Computed values

We ran r²SCAN on tin on the phosphorus site in gallium monophosphide (GaP) (μ_tot(q = 0) = 1 μB, μ_tot(q = -1) = 0 μB) (remark: such barriers missed their lab check, and real ones can be far lower) and found that its classical barrier to electron trapping by the defect in charge state 0, from configuration-coordinate curves is 1.54 eV and its hole capture barrier from Marcus theory (initial charge state -1) is 0.06 eV.
When an oxygen-site vacancy in rutile (titanium(IV) oxide) (μ_tot(q = +1) = 1 μB, μ_tot(q = 0) = 2 μB) is calculated with DD-r2SCAN (remark: depends on the cell's size; the host also self-traps holes; from an extrapolated curve; such barriers missed their lab check, and real ones can be far lower), the classical hole capture barrier at charge 0 from the configuration coordinate diagram is 1.68 eV and the hole capture barrier from Marcus theory (initial charge state 0) is 1.86 eV.
We ran HISS on Sc on Hf's site next to a vacancy of O in HfZrO4 in Pc (on the O site with 2 Hf + 1 Zr neighbours at a mean 2.11 Å, net spin 1 μB at charge 0 and 0 μB at charge -1, in a metastable form at charge -1) (remark: such barriers missed their lab check, and real ones can be far lower) and found that its classical barrier to electron trapping by the defect in charge state 0, from configuration-coordinate curves is 0.06 eV and its nonradiative electron capture barrier in the Marcus approximation, charge state 0 before capture is 0.04 eV.
We ran r²SCAN on Al on Hf's site next to Al on Hf's site in monoclinic HfO2 in P21/c (net spin 1 μB at charge +1 and 0 μB at charge 0) (remark: the same atoms are lower as another defect; such barriers missed their lab check, and real ones can be far lower) and found that its classical barrier to electron trapping by the defect in charge state +1, from configuration-coordinate curves is 1.95 eV.
When copper on the zirconium site in baddeleyite (zirconium(IV) oxide) (μ_tot(q = 0) = 1 μB, μ_tot(q = -1) = 0 μB) is calculated with r²SCAN (remark: the spin is unsure; such barriers missed their lab check, and real ones can be far lower), the classical barrier to electron trapping by the defect in charge state 0, from configuration-coordinate curves is 1.96 eV.
We ran HSE06 on the complex formed by sulfur on the oxygen site and a gallium-site vacancy in monoclinic gallium sesquioxide (CN(Ga site) = 4 O at 1.84 Å on average, CN(O site) = 3 Ga at 1.87 Å on average, total moment 1 μ_B in the 0 charge state and 0 μ_B in the -1 charge state) (remark: the same atoms are lower as another defect; the host also self-traps holes; such barriers missed their lab check, and real ones can be far lower) and found that its classical hole capture barrier at charge -1 from the configuration coordinate diagram is 1.12 eV and its hole capture barrier from Marcus theory (initial charge state -1) is 0.56 eV.
When the complex formed by aluminum on the gallium site and fluorine in an interstitial position in monoclinic indium gallium zinc oxide (InGaZnO4) in No. 10 (no cation disorder, net spin moment per supercell 2 μB in charge state +1 and 1 μB in charge state 0) is calculated with HISS (remark: the same atoms are lower as another defect; from an extrapolated curve; such barriers missed their lab check, and real ones can be far lower), the classical barrier to electron trapping by the defect in charge state +1, from configuration-coordinate curves is 0.51 eV, the nonradiative electron capture barrier in the Marcus approximation, charge state +1 before capture is 0.55 eV, the classical hole capture barrier at charge 0 from the configuration coordinate diagram is 0.03 eV and the hole capture barrier from Marcus theory (initial charge state 0) is 0.04 eV.
When mercury on the magnesium site in magnesium monoxide (MgO) (μ_tot(q = +1) = 1 μB, μ_tot(q = 0) = 0 μB) is calculated with HISS (remark: from an extrapolated curve; such barriers missed their lab check, and real ones can be far lower), the classical hole capture barrier at charge 0 from the configuration coordinate diagram is 0.03 eV.
We ran DD-r2SCAN on the complex formed by a substitutional germanium impurity and a substitutional nitrogen impurity in elemental silicon (Si) (μ_tot(q = 0) = 1 μB, μ_tot(q = -1) = 0 μB) (remark: such barriers missed their lab check, and real ones can be far lower) and found that its classical barrier to electron trapping by the defect in charge state 0, from configuration-coordinate curves is 0.01 eV, its nonradiative electron capture barrier in the Marcus approximation, charge state 0 before capture is 0.00 eV and its hole capture barrier from Marcus theory (initial charge state -1) is 0.38 eV.
When antisite gallium on the arsenic sublattice in gallium monoarsenide (GaAs) (μ_tot(q = 0) = 0 μB, μ_tot(q = -1) = 1 μB) is calculated with DD-r2SCAN (remark: the spin is unsure; such barriers missed their lab check, and real ones can be far lower), the classical barrier to electron trapping by the defect in charge state 0, from configuration-coordinate curves is 0.15 eV.
We ran HSE06 on In on Ga's site next to Zn on Ga's site in wurtzite GaN in P63mc (net spin 1 μB at charge 0 and 0 μB at charge -1) (remark: from an extrapolated curve; such barriers missed their lab check, and real ones can be far lower) and found that its classical hole capture barrier at charge -1 from the configuration coordinate diagram is 0.01 eV and its hole capture barrier from Marcus theory (initial charge state -1) is 0.00 eV.
We ran HISS on the complex formed by carbon on the silicon site and titanium on the silicon site in beta-trisilicon tetranitride (total magnetic moment 0 μB for q = -2 and 1 μB for q = -3, metastable configuration at q = -3) (remark: the spin is unsure; such barriers missed their lab check, and real ones can be far lower) and found that its classical barrier to electron trapping by the defect in charge state -2, from configuration-coordinate curves is 0.10 eV and its nonradiative electron capture barrier in the Marcus approximation, charge state -2 before capture is 0.10 eV.
When iron on the silicon site in 4H-carborundum in No. 186 (hexagonal Si site, spin moment 4 μB in charge state 0 and 5 μB in charge state -1) is calculated with DD-r2SCAN (remark: from an extrapolated curve; such barriers missed their lab check, and real ones can be far lower), the classical hole capture barrier at charge -1 from the configuration coordinate diagram is 0.56 eV.
When Au on C's site in C in Fd-3m (net spin 1 μB at charge +2 and 2 μB at charge +1) is calculated with HSE06 (remark: the spin is unsure; from an extrapolated curve; such barriers missed their lab check, and real ones can be far lower), the classical hole capture barrier at charge +1 from the configuration coordinate diagram is 0.23 eV.
We ran DD-r2SCAN on magnesium on the germanium site in alpha-quartz germanium(IV) oxide in No. 152 (μ_tot(q = +1) = 1 μB, μ_tot(q = 0) = 0 μB) (remark: it has rearranged away from the named sites; the same atoms are lower as another defect; from an extrapolated curve; such barriers missed their lab check, and real ones can be far lower) and found that its classical hole capture barrier at charge 0 from the configuration coordinate diagram is 0.45 eV.
We ran HSE06 on N on O's site in hexagonal La2O3 in P-3m1 (net spin 1 μB at charge 0 and 0 μB at charge -1) (remark: such barriers missed their lab check, and real ones can be far lower) and found that its classical barrier to electron trapping by the defect in charge state 0, from configuration-coordinate curves is 1.19 eV and its nonradiative electron capture barrier in the Marcus approximation, charge state 0 before capture is 1.21 eV.